First-principles data

[r²SCAN] V on Si's site near the interface of nitrided SiO2 on the polar faces of 4H-SiC, 3.1 Å into the 4H-SiC from interface 1, the Si face, (0001), of 4H-SiC against nitrided SiO2 (remark: one site in one model): +1/0 trap level above the valence band edge of 4H-SiC = 0.72 eV, 0/-1 trap level above the valence band edge of 4H-SiC = 1.49 eV